Simulation summary

compound	case	method	remark	¹¹⁵In NQCC (C_Q) [MHz]
amorphous InGaZnO4 (cooled at 270 K/ps)	In atom (bonded to 5 O at 2.06 to 2.22 Å), defect-free, quenched sample 2	r2SCAN with semicore states	such values missed their lab check, which had only other elements; a learned potential made the glass	292
amorphous In-Ga-Zn-O (In:Ga:Zn = 2:1:1)	In atom (bonded to 6 O; 3.71 Å from the defect) at an O vacancy (charge 0; the missing O was bonded to 2 In, 1 Ga and 1 Zn; nearest metals Ga at 1.7 Å, In at 2.0 Å, In at 2.2 Å, Zn at 2.2 Å and Zn at 3.1 Å)	LAK on r2SCAN geometries	such values missed their lab check, which had only other elements; a learned potential made the glass; it may ionize in a larger cell	-265
amorphous indium gallium oxide with an atomic In:Ga ratio of 2:1	In atom (bonded to 6 O; 2.64 Å from the defect) at interstitial H (charge -1; as a hydroxyl; nearest metals Ga at 2.3 Å, In at 2.6 Å, Ga at 2.7 Å, In at 3.0 Å and Ga at 3.5 Å)	LAK on r2SCAN geometries	such values missed their lab check, which had only other elements; a learned potential made the glass; it may ionize in a larger cell; metals trap two of the electrons, and in HSE06 such forms are almost never as stable as charge +1; includes a lasting rearrangement of the glass	130
amorphous In-Ga-Zn-O (In:Ga:Zn = 3:1:2)	In atom (bonded to 5 O; to 6 O without the defect; 2.46 Å from the defect) at an O vacancy holding one H (charge +1; as H on metal; the missing O was bonded to 3 In and 1 Zn; nearest metals Zn at 1.7 Å, In at 2.2 Å, In at 2.5 Å, In at 2.6 Å and In at 3.4 Å)	HSE06 on r2SCAN geometries	such values missed their lab check, which had only other elements; a learned potential made the glass; includes a lasting rearrangement of the glass	209